Within rev-vdW-DF2, the elementary step SiClI* → SiCl* + I* on the Si-terminated (210) surface of HfSi (cell with b < c < a) is found to have a Si-I distance in the transition state (breaking bond) of 3.33 Å, a magnitude of the transition state's imaginary frequency (rigid slab) of 95 cm-1, a net Bader charge on the adsorbate in the transition state of -0.85 e and a zero-point correction to the forward barrier of -0.01 eV. Within rev-vdW-DF2, the reaction SiFI2* → SiFI* + I* on Mo/Si-terminated tetragonal MoSi2(110) is found to have a Si-I distance in the transition state (breaking bond) of 3.80 Å, a magnitude of the transition state's imaginary frequency (rigid slab) of 33 cm-1, a net Bader charge on the adsorbate in the transition state of -0.54 e and a zero-point correction to the forward barrier of 0.00 eV. Within rev-vdW-DF2, SiH2I2(ads) → SiH2I(ads) + I(ads) on Si-terminated NbSi2(10-12) at an I precoverage of 5.2 nm⁻² (cell cross-section 1.53 nm^2) (remark: a lower path, on which other bonds change too, may exist) is found to have a Si-I distance in the transition state (breaking bond) of 3.07 Å, a magnitude of the transition state's imaginary frequency (rigid slab) of 11 cm-1, a net Bader charge on the adsorbate in the transition state of -0.38 e and a zero-point correction to the forward barrier of -0.03 eV. dissociation of I from adsorbed SiI2OC(CH3)(CHC(CH3)(O)), leaving SiIOC(CH3)(CHC(CH3)(O))* with I* also adsorbed, on the Co/Si-terminated (110) facet of CoSi2 was studied in rev-vdW-DF2, where its Si-I distance in the transition state (breaking bond) equals 3.31 Å, its magnitude of the transition state's imaginary frequency (rigid slab) equals 74 cm-1, its net Bader charge on the adsorbate in the transition state equals -1.86 e and its zero-point correction to the forward barrier equals -0.02 eV.